| formula | theory | remark | result |
|---|---|---|---|
| gas-phase reaction WOCl4(PH3) → WOCl4 + PH3 | a collision-limit estimate on r2SCAN-D4//PBE0-D3(BJ) | not checked against measurements; at the collision or kT/h limit | upper-bound log10 k(p→∞) at 200 °C, with k in s⁻¹ 13.0 |
| gas-phase reaction [Al(OEt)3]2 → 2 Al(OEt)3 | a collision-limit estimate on ωB97M(2)//PBE0-D3(BJ) | not checked against measurements | upper-bound log10 k(p→∞) at 200 °C, with k in s⁻¹ -9.3; upper-bound log10 k(p→∞) at 300 °C, with k in s⁻¹ -4.0; upper-bound log10 k(p→∞) at 400 °C, with k in s⁻¹ -0.4 |
| gas-phase reaction ZnCl2(SMe2) → ZnCl2 + Me2S | a collision-limit estimate on CCSD(T)//PBE0-D3(BJ) | not checked against measurements | upper-bound log10 k(p→∞) at 200 °C, with k in s⁻¹ 8.4; upper-bound log10 k(p→∞) at 300 °C, with k in s⁻¹ 9.8; upper-bound log10 k(p→∞) at 400 °C, with k in s⁻¹ 10.8 |
| the gas-phase reaction Sn(CH2Ph)Cl3 → SnCl3 + CH2Ph | a collision-limit estimate on CCSD(T)//PBE0-D3(BJ) | not checked against measurements | upper-bound log10 k(p→∞) at 200 °C, with k in s⁻¹ -7.2; upper-bound log10 k(p→∞) at 300 °C, with k in s⁻¹ -2.5; upper-bound log10 k(p→∞) at 400 °C, with k in s⁻¹ 0.8 |
| gas-phase reaction [GaI]2 → 2 GaI | a collision-limit estimate on ωB97M(2)//PBE0-D3(BJ) | not checked against measurements | upper-bound log10 k(p→∞) at 200 °C, with k in s⁻¹ 8.9; upper-bound log10 k(p→∞) at 300 °C, with k in s⁻¹ 10.2; upper-bound log10 k(p→∞) at 400 °C, with k in s⁻¹ 11.1 |
| gas-phase reaction SCl → S + Cl | a collision-limit estimate on ωB97M(2)//PBE0-D3(BJ) | not checked against measurements | upper-bound log10 k(p→∞) at 200 °C, with k in s⁻¹ -15.6; upper-bound log10 k(p→∞) at 300 °C, with k in s⁻¹ -10.2; upper-bound log10 k(p→∞) at 400 °C, with k in s⁻¹ -6.5 |
| gas-phase reaction SeEtCl → SeCl + Et | a collision-limit estimate on CCSD(T)//PBE0-D3(BJ) | not checked against measurements | upper-bound log10 k(p→∞) at 200 °C, with k in s⁻¹ -10.1; upper-bound log10 k(p→∞) at 300 °C, with k in s⁻¹ -5.1; upper-bound log10 k(p→∞) at 400 °C, with k in s⁻¹ -1.6 |
| gas-phase reaction Si3H8 → SiH(SiH3)2 + H | a collision-limit estimate on PBE0-D3(BJ) | not checked against measurements | upper-bound log10 k(p→∞) at 200 °C, with k in s⁻¹ -20.8; upper-bound log10 k(p→∞) at 300 °C, with k in s⁻¹ -14.2; upper-bound log10 k(p→∞) at 400 °C, with k in s⁻¹ -9.6 |
| the gas-phase reaction TiMe4 → TiMe3 + Me | a collision-limit estimate on ωB97M(2)//PBE0-D3(BJ) | not checked against measurements | upper-bound log10 k(p→∞) at 200 °C, with k in s⁻¹ -10.5; upper-bound log10 k(p→∞) at 300 °C, with k in s⁻¹ -5.4; upper-bound log10 k(p→∞) at 400 °C, with k in s⁻¹ -1.9 |
| gas-phase reaction Zn(OH) → Zn + OH | a collision-limit estimate on CCSD(T)//PBE0-D3(BJ) | not checked against measurements | upper-bound log10 k(p→∞) at 200 °C, with k in s⁻¹ -4.8; upper-bound log10 k(p→∞) at 300 °C, with k in s⁻¹ -1.4; upper-bound log10 k(p→∞) at 400 °C, with k in s⁻¹ 1.0 |
| gas-phase reaction GeMe3(NEtMe) → GeMe2(NEtMe) + Me | a collision-limit estimate on ωB97M(2)//PBE0-D3(BJ) | not checked against measurements | upper-bound log10 k(p→∞) at 200 °C, with k in s⁻¹ -17.6; upper-bound log10 k(p→∞) at 300 °C, with k in s⁻¹ -11.3; upper-bound log10 k(p→∞) at 400 °C, with k in s⁻¹ -6.9 |
| gas-phase reaction Ge(NH2)(NMe2)3 → Ge(NMe2)3 + NH2 | a collision-limit estimate on ωB97M-V//PBE0-D3(BJ) | not checked against measurements | upper-bound log10 k(p→∞) at 200 °C, with k in s⁻¹ -20.9; upper-bound log10 k(p→∞) at 300 °C, with k in s⁻¹ -14.0; upper-bound log10 k(p→∞) at 400 °C, with k in s⁻¹ -9.1 |